Al2Pt (space group Fm-3m, No. 225), CaF2 prototype, tensile axis ∥ [211], all other σij = 0 by r2SCAN => lowest phonon frequency (over a small supercell's wavevectors without the translations, negative if imaginary, at 5% tensile strain) 1.63 THz, lowest phonon frequency (over a small supercell's wavevectors without the translations, negative if imaginary, at 6.2% tensile strain) 1.17 THz